First-principles data

According to DFT-LDA, a (11-20) slab of BaNi2Si (barium nickel silicide) (space group R-3m) (film 12.0 angstroms in thickness) has a DOS within ~0.2 eV of E_F of 0.653 states/eV per atom.
At the HSE06 hybrid DFT level, Ra2VNbO6 (space group I4/mmm) (remark: not the ground state) shows a highest spin magnetic moment among all atomic sites of 1.622 μ_B.
According to PET-OMat-S+D3(BJ) (machine-learned potential), a sheet of Sn2GeS2Se4 (space group C2/m) (1 layer) has a cleaving energy of 0.36 J m⁻².
At the HSE06 hybrid DFT level, a neutral hafnium vacancy in Sc-Hf-Pt compound ScHfPt6 (space group P4/mmm) (32-atom host supercell, chemical potentials taken from the elemental phases) (remark: doubtful: it includes the strain energy of another functional's geometry) shows a formation enthalpy of 5.99 eV.
According to HSE06 hybrid DFT, a neutral selenium antisite on the cobalt site in Na2CoSe2 (sodium cobalt selenide) (space group Ibam) (30-atom host supercell) (remark: not the ground state) has a total magnetization of the cell of 15 μ_B and a highest spin magnetic moment among all atomic sites of 2.484 μ_B.
At the DFT (PBEsol) level, a zinc atom occupying a copper lattice site in Ag-Cu-In compound AgCuIn4 (space group Fmmm) (1 in every 4 substituted) shows an energy of substitution of 0.16 eV.
According to optB88-vdW, the Sr-Cu-In-Sn compound Sr2Cu3InSn4 (space group C222) has a DOS within ~0.4 eV of E_F of 0.325 states/eV per atom.
At the r2SCAN+rVV10 level, the Ca-Au-Al compound CaAu2Al (space group P63/mmc) shows a DOS within ~0.4 eV of E_F of 0.366 states/eV per atom.